formula	space group	case	method	calculated band gap [eV]
Ra3SrO4	Cmmm	-	WC	1.73
RbAg2YCl6	R-3	keeping the KAg2YCl6 lattice	GW (G0W0 from HSE06)	5.91
Ti2RuAl5	Cmmm	-	DFT-PBEsol	0.00
AgInCl3Br	P1	-	GW (G0W0 from HSE06)	5.20
RaPbSe2	R-3m	-	DFT-PBEsol	1.34
HfZrMoCu	F-43m	-	DFT (LDA)	0.00
Ba3Sr3As2PBr3	Cm	+3.6% biaxial strain parallel to (010), zero out-of-plane strain	N12-SX	2.16
cadmium(II) sulfate (CdSO4)	I-4	-	DFT-PBEsol	3.64
In2Al4P3As3	P3m1	biaxial ε_∥ = +1%, (0001) plane	DFT-PBEsol	0.72
Sn2Zn2S2TeSe	Pm	-	DFT-HSE06	1.32
BaSrS2O8	R-3	-	DFT-r2SCAN	6.72
Sc2InYN4	Cmmm	-	DD-r2SCANH	1.78
HfZrTa4	F-43m	-	DFT-PBEsol	0.00
SbCrO3	R3c	-	PBEsol+SOC	1.40
K2BaMo2O8	R-3m	-	r2SCAN0	7.05
LaHg3Al	I4mm	+1% biaxial strain in the (001) plane	v2-sregTM	0.00